First-principles data

Crystal, Symmetry, System, Functional, Shortest boron-nickel distance [Å], Shortest boron-aluminum distance [Å], off-center displacement of B from the vacancy at the nearest ideal Al site [Å]
Ni-Al compound Ni2Al3, "P-3m1, #164", "B trapped at a vacancy of Al, energetically preferred site on the aluminum sublattice, boron adjacent to 6 Ni and 6 Al", r2SCAN, 2.25, 2.88, 0.00